crystal & symmetry & method & remark & largest local magnetic moment (spin contribution) [μ_B] & experimental value \\
\hline
GdAlO3 & R-3c & DFT (r2SCAN) & - & 6.867 & GdAlO3 (Pnma): ordered moment = 6.1 μB (for Gd, below 0.83 of the Néel temperature, neutron diffraction) \\
trigonal ordered MnSe$_{0.125}$Te$_{0.875}$ & P3m1 & DFT (LDA) & not the ground state & 4.863 & - \\
rhombohedral Ca1 F6 Mn1 & R-3 & TM & - & 2.670 & - \\
monoclinic I6 Mn2 Pb1 & C2/m & hybrid DFT (HSE06) & - & 4.706 & - \\